Simulation summary

β-Si3N4(0001) with 6.0 NH2 and 6.0 NH per nm², reaction N-H* + Hf(NEt2)4 → N-Hf(NEt2)3* + HNEt2 (first ligand exchange), 1.50 nm² cell
functional: transition-state theory on ωB97M-V//r²SCAN+rVV10
remark: r2SCAN+rVV10 missed its lab check on barriers
log10 of the rate constant of crossing the barrier in s⁻¹ (from the adsorbed state, 100 °C): -2.5
log10 of the rate constant of crossing the barrier in s⁻¹ (from the adsorbed state, 200 °C): 0.6
log10 of the rate constant of crossing the barrier in s⁻¹ (from the adsorbed state, 300 °C): 2.7
log10 of the rate constant of crossing the barrier in s⁻¹ (from the adsorbed state, 400 °C): 4.2

amorphous Ga2O3, Ga atom (bonded to 4 O and 1 H; to 5 O without the defect; 1.92 Å from the defect) at an O vacancy holding one H (charge +1; as H on metal; the missing O was bonded to 4 Ga; nearest metals Ga at 1.8 Å, Ga at 2.1 Å, Ga at 2.2 Å, Ga at 2.3 Å and Ga at 3.4 Å)
functional: r²SCAN
remark: such values missed their lab check; a learned potential made the glass
quadrupole coupling C_Q of ⁷¹Ga: 14.7 MHz
field-gradient asymmetry η: 0.54